Within DFT-PBEsol, hexagonal TiTa3N4 (#187) is found to have a volume of 10 Å³ per atom.

Within DFT-HSE06, Sn2Ge (P43212) (temperature: 300) is found to have a lattice thermal conductivity along c at 300 K by the Boltzmann equation in HSE06 of 4.36 W/(m K).

Within DFT-HSE06, tetragonal Be5Ge2Si3N10 (#115) is found to have a net moment of 0.0 μB per atom.

InN (Pnma) was studied in DFT-r2SCAN, where its energy of formation equals 0.0 eV per atom. In the lab, InN (P63mc) shows a formation enthalpy of -4.2 kcal/mol (298 K).

Within DFT-HSE06, tetragonal CuHgZnAlS4 (#82) is found to have a computed least direct gap of 2.15 eV and a computed band gap with spin-orbit coupling of 2.15 eV.

Within DFT-r2SCAN, the cubic Ta3Cu(210) surface (#223) is found to have a surface energy of 2.6 J/m².

Within DFT-HSE06, orthorhombic Rb4Pt3S5 (#69) (temperature: 300) is found to have a lattice thermal conductivity along c at 300 K by the Boltzmann equation in HSE06 of 0.43 W/(m K).

tetragonal AgGaSiTe4 (#82) was studied in DFT-r2SCAN, where its electronic permittivity by r2SCAN equals 8.95.

Ti2B3O8 (C2) was studied in r²SCAN+U, where its density equals 3.96 g/cm³ and its energy above competing phases equals 57 meV/atom.

hexagonal Sc4TiP5 (#194) was studied in DFT-r2SCAN, where its volume equals 18 Å³ per atom.

orthorhombic beryllium diphosphide (#33) was studied in DFT-r2SCAN, where its computed least direct gap equals 2.01 eV.

Ca2TaNbO4F2 (Ima2) was studied in DFT-r2SCAN, where its volume equals 13 Å³ per atom.

Within DFT-r2SCAN, orthorhombic Ir3Si4 (#62) is found to have an energy of formation of -0.7 eV per atom.

Within r²SCANh, orthorhombic Lu2W2O9 (#64) is found to have a volume of 17 Å³ per atom.

hexagonal Sn2TaSe2 (#194) was studied in DFT-r2SCAN, where its ratio of the second-greatest to the greatest of the three principal plasma energies equals 1, its share of sunlight that a flat surface absorbs equals 34 %, its transmittance of daylight through a film 10 nm thick equals 38 %, its plasmonic quality −ε1/ε2 at 633 nm equals 0.56, its reflectance at 633 nm equals 65 % and its contrast of the reflectance between polarisations at 633 nm equals 25 points.

HgIn2Se2 (P-6m2) was studied in r²SCAN+rVV10, where its energy of formation equals -0.5 eV per atom.

the monoclinic CaAlTiN3(310) surface (#9) was studied in DFT-PBEsol (remark: may be polar), where its surface energy equals 1.9 J/m².

CaNb2O4 (Pbcm) was studied in DFT-HSE06, where its computed band gap equals 2.1 eV.

Within r²SCAN+rVV10, the tetragonal Sc4SbTe3(001) surface (#139) is found to have a surface energy of 0.6 J/m².

tetragonal SrZn(CN2)2 (#142) was studied in r²SCANh, where its volume equals 13 Å³ per atom.

Within DFT-PBEsol, the rhombohedral Pt4PbGe6P6(11-20) surface (#148) is found to have a surface energy of 1.3 J/m².

Within r²SCAN+rVV10, KAlSnSb2 (P3m1) is found to have a bulk modulus of 32 GPa.

Within DFT-r2SCAN, monoclinic SrMo2O7 (#15) is found to have a bulk modulus of 12 GPa.

the α-tellurium(IV) oxide(100) surface was studied in DFT-r2SCAN, where its surface energy equals 0.5 J/m².